First-principles data

| crystal | symmetry | system | experiment | functional | remark | result |
|---|---|---|---|---|---|---|
| BaIrRh | Imma, no. 74 | - | - | MACE-MPA-0 (machine-learned potential) | - | lowest optical phonon at the zone centre (negative if imaginary) 40.18 cm⁻¹ |
| CaMgLa2 | Fm-3m, no. 225 | - | - | optB88-vdW | - | volume 33.8 Å³ per atom |
| OsBi2 | Pnnm, no. 58 | - | - | SevenNet-l3i5 (machine-learned potential) | - | formation energy 0.39 eV per atom |
| NbAu | Pmma, no. 51 | - | - | SevenNet-0 (machine-learned potential) | without LO-TO splitting | highest zone-center phonon 177 cm⁻¹ |
| ZrZn2Ge | I4/mmm | - | - | PET-OMAD-S (machine-learned potential) | - | volume 16.7 Å³ per atom |
| Si6CSn4Ge | P1 | - | - | HSE06 | - | formation energy 0.28 eV per atom |
| AuInTe2 | P1, no. 1 | -0.8% biaxial strain in the (001) plane | - | PBEsol | - | computed band gap 0.45 eV |
| InS | Pnnm, no. 58 | +1% biaxial strain in the (001) plane, other dimensions held | - | r2SCAN | - | energy relative to the unstrained cell 1.372 meV/atom; mean in-plane stress, positive in tension 0.857 GPa |
| YZnSbO | P4/nmm | - | - | PBEsol | - | bulk modulus 75 GPa |
| CrAgTe4 | P2/m | - | - | r2SCAN | not the ground state; without LO-TO splitting | highest zone-center phonon 237 cm⁻¹ |
| SrMgZnGa2 | I-4m2, no. 119 | - | - | PBEsol | - | elastic constant C33 87.94 GPa; elastic constant C44 38.52 GPa; Poisson's ratio (Hill average) 0.230; longitudinal speed of sound in a polycrystal 4.399 km/s; transverse speed of sound in a polycrystal 2.605 km/s; elastic Debye temperature 309.4 K |
| NbSi2C3 | I-4m2 | - | - | r2SCAN | - | resistivity times mean free path, ρλ (along c) 33.18 10⁻¹⁶ Ω m² |
| TiO2-II | - | +3.6% shear strain between [001] and [100] | unstrained TiO2 (rutile, P42/mnm): static permittivity 100 (static) | r2SCAN | - | static dielectric constant 67.9 |
| Zr3Al | P63/mmc | - | - | HSE06 | - | formation energy -0.30 eV per atom |
| ordered GaTe0.75Se0.25 | Pm, no. 6 | - | - | RS-DDH | - | computed smallest direct gap 1.223 eV |
| PtPdCo4 | F-43m | - | - | AM05 | - | density of states within about 0.4 eV of the Fermi level 1.352 states/eV per atom; spin polarisation near the Fermi level -78.90 %; largest spin moment on one atom 1.782 μB |
| Be3Mg3S5Te | P3m1, no. 156 | - | - | MACE-MPA-0 (machine-learned potential) | - | bulk modulus 64 GPa |
| GaAl2N3 | Immm, no. 71 | at 4 GPa | - | PBEsol | - | volume 8.5 Å³ per atom |
| Zr2S | P63/mmc | -1.5% uniaxial strain along [0001] | - | GFN1-xTB (tight binding) | - | volume 24.7 Å³ per atom |
| AuMnO2 | C2/m, no. 12 | on the lattice of AgMnO2 | - | PBEsol+SOC | - | density of states within about 0.2 eV of the Fermi level 0.154 states/eV per atom; largest spin moment on one atom 3.601 μB; largest orbital moment on one atom, in size 0.006 μB |
| LiO | P-62m, no. 189 | +3% uniaxial strain along [1-100], other dimensions held | - | PBEsol | - | energy relative to the unstrained cell 3.082 meV/atom; uniaxial stress, positive in tension 4.787 GPa |
| Ti4NbCo5 | P4/mmm, no. 123 | at 1.5 GPa | - | r2SCAN | - | computed band gap 0.00 eV |
| ordered LiMg0.5Cd0.5Sb | P-4m2, no. 115 | - | - | HSE06 | - | computed smallest direct gap 1.618 eV |
| RhNiAl2 | Fm-3m, no. 225 | - | - | RPA@r2SCAN | doubtful: it includes the strain energy of another functional's geometry | formation energy -0.80 eV per atom |
| KPdO6Br | P312, no. 149 | - | - | r2SCAN+D3(BJ)-ATM | doubtful | electron effective mass 2.27 electron masses |
| NbRhPtCu | I-4m2, no. 119 | - | - | PBEsol | - | lowest optical phonon at the zone centre (negative if imaginary) 147.8 cm⁻¹; resistivity from phonons at 300 K (in the basal plane) 11.61 μΩ cm; resistivity from phonons at 300 K (along c) 6.850 μΩ cm; electron-phonon coupling constant λ 0.213; electrons' mean free path at 300 K 12.15 nm |
| TiAl5Mo3Ni3 | Cmm2 | - | - | r2SCAN | doubtful: the cell and its end members may not have kept one structure | energy of mixing from Ti2MoNi and Al2MoNi in the P4/mmm structure -8.399 meV/atom |
| Mg2HgO3 | C2/m | - | - | r2SCAN+D3(BJ)-ATM | - | volume 11.7 Å³ per atom |
| GaAlS3 | Cc, no. 9 | - | - | r2SCAN | - | electron effective mass 0.38 electron masses |
| γ-InSe | R3m | -2.4% uniaxial strain along [11-20] | - | r2SCAN+D3(BJ) | - | volume 29.2 Å³ per atom |
| Au3VSe4 | P-43m | - | - | WC | - | formation energy -0.21 eV per atom |
| fluorite-type CoSi2 | Fm-3m | - | a = 5.356 Å (CaF2 structure, 298 K), density 4.9 g/cm³ (300 K) | r2SCAN | - | lattice constant a 5.314 Å; density 5.095 g/cm³; mean distance to the nearest neighbour 2.301 Å; mean distance from Co to its 8 nearest neighbours 2.301 Å |